Simulation summary

amorphous In-Ga-Zn oxide (In:Ga:Zn = 2:3:1), O atom (bonded to 3 In and 1 Zn; 3.23 Å from the defect) at an O vacancy (charge 0; the missing O was bonded to 1 In and 2 Ga; nearest metals In at 1.6 Å, Ga at 1.8 Å, Ga at 2.1 Å, In at 2.9 Å and In at 3.6 Å); HSE06 on r2SCAN geometries (remark: such values missed their lab check; a learned potential made the glass); quadrupole coupling C_Q of ¹⁷O -1.73 MHz